Compound; Space group; Theory; Result
BaGa2Sn6; P4/mmm; r2SCAN; resistivity times mean free path along worst axis 19.0 ×10⁻¹⁶ Ω m²
Y2PdTe; R3m; r2SCAN+rVV10; resistivity times mean free path along worst axis 50.0 ×10⁻¹⁶ Ω m²
Mo2NiRh9; P-1; r2SCAN; resistivity times mean free path along worst axis 15.4 ×10⁻¹⁶ Ω m²
LaAlSn2; P4/mmm; r2SCAN; resistivity times mean free path along worst axis 13.8 ×10⁻¹⁶ Ω m²
LaRu2As2; I4/mmm; r2SCAN; resistivity times mean free path along worst axis 21.9 ×10⁻¹⁶ Ω m²
Zr2Ir5Ga; Pbam; r2SCAN; resistivity times mean free path along worst axis 28.2 ×10⁻¹⁶ Ω m²
BaLa2Zn6; P6/mmm; r2SCAN; resistivity times mean free path along worst axis 19.2 ×10⁻¹⁶ Ω m²
Hf2Cu2Be15; R-3m; r2SCAN; resistivity times mean free path along worst axis 16.8 ×10⁻¹⁶ Ω m²
ordered CaGa1.5Al0.5; Cm; r2SCAN; resistivity times mean free path along worst axis 38.0 ×10⁻¹⁶ Ω m²
Y3Rh2In3; P-62m; r2SCAN; resistivity times mean free path along worst axis 21.0 ×10⁻¹⁶ Ω m²
Mg7Rh; R-3m; r2SCAN; resistivity times mean free path along worst axis 13.4 ×10⁻¹⁶ Ω m²
Ag14AuSn; Amm2; r2SCAN; resistivity times mean free path along worst axis 14.1 ×10⁻¹⁶ Ω m²
Tb2NiAs2; P63/mmc; r2SCAN; resistivity times mean free path along worst axis 73.1 ×10⁻¹⁶ Ω m²
Mn2TaAl; P4/mmm; r2SCAN; "resistivity times mean free path along worst axis 11.9 ×10⁻¹⁶ Ω m²; spin polarisation of current 25 %"
Zr4VFe5; P4/mmm; r2SCAN; "resistivity times mean free path along worst axis 45.9 ×10⁻¹⁶ Ω m²; spin polarisation of current 32 %"
Ti4W2Al3C3; C2/c; r2SCAN; resistivity times mean free path along worst axis 57.1 ×10⁻¹⁶ Ω m²
YSc2Mg8; C2/m; r2SCAN; resistivity times mean free path along worst axis 22.3 ×10⁻¹⁶ Ω m²
Ca2Pd4ZnSb3; P-4m2; r2SCAN; resistivity times mean free path along worst axis 24.4 ×10⁻¹⁶ Ω m²
Ba2Pd3AuSn4; P-4m2; r2SCAN; resistivity times mean free path along worst axis 42.0 ×10⁻¹⁶ Ω m²
BaCa5Au6; P2/m; r2SCAN; resistivity times mean free path along worst axis 13.5 ×10⁻¹⁶ Ω m²
YSc2Ga9; P4/mmm; r2SCAN; resistivity times mean free path along worst axis 10.9 ×10⁻¹⁶ Ω m²
RhIr2Pt; R3m; r2SCAN; resistivity times mean free path along worst axis 6.24 ×10⁻¹⁶ Ω m²
Ti2Pd5Pt; Pbam; r2SCAN; resistivity times mean free path along worst axis 36.7 ×10⁻¹⁶ Ω m²
Sr2Ir3Ge5; Ibam; r2SCAN; resistivity times mean free path along worst axis 30.0 ×10⁻¹⁶ Ω m²
LaInGe; Cmcm; r2SCAN; resistivity times mean free path along worst axis 41.2 ×10⁻¹⁶ Ω m²
Ba2AuZnSn2; P-6m2; r2SCAN; resistivity times mean free path along worst axis 354 ×10⁻¹⁶ Ω m²
BaLa4Au5; P4/mmm; r2SCAN; resistivity times mean free path along worst axis 24.0 ×10⁻¹⁶ Ω m²
NbV6W; Amm2; r2SCAN; resistivity times mean free path along worst axis 14.3 ×10⁻¹⁶ Ω m²
YAg2Al2; I4/mmm; r2SCAN; resistivity times mean free path along worst axis 13.2 ×10⁻¹⁶ Ω m²
Hf3ZrN; Cm; r2SCAN; resistivity times mean free path along worst axis 110 ×10⁻¹⁶ Ω m²
InTaS2; P63/mmc; r2SCAN; resistivity times mean free path along worst axis 38.9 ×10⁻¹⁶ Ω m²
Ba2Au3Zn6; P-62m; r2SCAN; resistivity times mean free path along worst axis 22.7 ×10⁻¹⁶ Ω m²